First-principles data

Task: estimate the PBEsol on r2SCAN geometries result for Ir on Ru's site in amorphous Ru46W28N26 (mean over sites) (remark: not checked against measurements; a learned potential made the glass; only 2 sites gave a value; sites were chosen for an easy hop of the host's atom).
Answer: energy gained on bringing a Ru vacancy from far away to a neighbouring site 0.03 eV